crystal; system; functional; remark; result
gaseous xenon difluoride (XeF2); "F atom (bonded to Xe; one of 2 alike), isolated gas-phase molecule"; all-electron r2SCAN ΔSCF on r2SCAN+rVV10 geometries; its lab check passed, but lacked some of these elements; F 1s core-electron binding energy shift (ΔCEBE) relative to F bound to H in an isolated HF molecule -2.96 eV
a-In-Zn-O (cation ratio In:Zn = 5:1); "O atom (bonded to 4 In; 2.63 Å from the defect) at an O vacancy holding one H (charge -1; as H on metal; the missing O was bonded to 3 In; nearest metals In at 1.8 Å, In at 2.1 Å, In at 2.4 Å, In at 3.4 Å and In at 3.6 Å)"; HSE06 on r2SCAN geometries; "such values missed their lab check; a learned potential made the glass; it may ionize in a larger cell; metals trap two of the electrons, and in HSE06 such forms are almost never as stable as charge +1"; ¹⁷O NMR quadrupolar coupling parameter C_Q 2.90 MHz